[r2SCAN] rhombohedral Al12NiCu [R-3]: average volume per atom = 15 Å3/atom
[r2SCAN] tetragonal Cu2ScO4 [I4_1/a]: average volume per atom = 10 Å3/atom
[rev-vdW-DF2] CuP2WSe6 [C2] (remark: doubtful: a missing or small moment may come from starting with too little spin, or none): average volume per atom = 22 Å3/atom
[PBEsol] monoclinic GaCd2AgSe4 [Cm], under biaxial strain of -1% in the (010) plane: average volume per atom = 26 Å3/atom
[PBEsol] Sc3Al3WO12 [R3]: average volume per atom = 10 Å3/atom
[HSE06] tetragonal Mg4Au3 [I4/mmm]: average volume per atom = 19 Å3/atom
[r2SCAN] monoclinic Co3FeTi12 [C2/m], under biaxial strain of -3% in the (001) plane: average volume per atom = 14 Å3/atom
[LDA] Sn5Si8C [R3m]: average volume per atom = 23 Å3/atom